polar Pca2_1 Hf₀.₅Zr₀.₅O₂(111) slab between the (0001) faces of two ruthenium electrodes shorted together, 6 cation planes thick, ordered alloy, hcp Ru strained to fit the film, abrupt single-domain model, polarization counted from cubic fluorite, with 1 O added for each outermost cation at its top interface, polarized away from the top interface, at the interface that the polarization points away from by r2SCAN+rVV10 (remark: not checked against measurements; the film reconstructed here) => areal density of contacts from the film's Zr to the electrode's Ru 4.4 per nm², shortest length of contacts from the film's Zr to the electrode's Ru 3.71 Å, mean length of contacts from the film's Zr to the electrode's Ru 3.75 Å